First-principles data

formula	space group	system	lab value	theory	remark	theoretical E$_{gap}$ [eV]
(110) ThSi2-type yttrium disilicide surface	#141	slab thickness = 5.5 Å	bulk YSi2 (phase not stated): band gap 0 eV (metallic, no gap)	r2SCAN+SOC	-	0.0
ordered MoS$_{0.5}$Te$_{1.5}$	#31	two-dimensional structure, 1-layer	-	evGW0@r2SCAN	-	1.9
TaNbMnB$_4$	#44	-	-	hybrid DFT (HSE06)	-	0.0
Ca$_3$Pt$_4$Si$_2$	#12	-	-	DFT (r2SCAN)	-	0.0
(11$\bar{2}$0) CaRuGa$_2$ surface	#166	slab thickness = 10.5 Å	-	WC	-	0.0
CoNi2Zn	I4/mmm	(100) surface, 3.5 Å film	-	DFT (LDA)	-	0.0
(100) CaAu$_2$Al surface	#62	slab thickness = 11.2 Å	-	DFT-PBEsol	-	0.0
Ca$_2$IrO$_4$	#65	-	-	AM05	-	0.0
IrRhZnSn	-	(110) film, about 9 Å thick	-	DFT (r2SCAN)	-	0.0
CaCu$_2$Si	#194	-	-	r2SCAN+rVV10	-	0.0
CsPbBiCl$_6$	#149	-	-	hybrid DFT (HSE06)	-	4.4
HfTiS$_2$Se$_2$	#12	two-dimensional structure, 1-layer	-	rVV10	doubtful: the gap is so narrow that the bands may be crossed or inverted	0.1
(100) Na$_2$LiPSe$_4$ surface	#82	slab thickness = 10.7 Å	-	HISS	-	3.0
Sr$_6$Sb$_3$O$_2$	-	film with its surfaces parallel to the (101) planes, about 15 Å thick, orientation given in the ordered crystal's axes, with carbon in place of the outermost oxygen	-	HSEsol	-	0.0
ordered In$_{1.5}$Ga$_{0.5}$Te$_5$	#8	-	-	HSE06+D3	-	1.3
(110) Nb$_2$Au$_3$ surface	#139	slab thickness = 4.1 Å	-	HSEsol	-	0.0